Calculated properties

| Crystal | Space group | Theory | Remark | Formation energy [eV/atom] |
|---|---|---|---|---|
| GeSi5C5Sn | Cm | PW91 | doubtful: it includes the strain energy of another functional's geometry | 0.3 |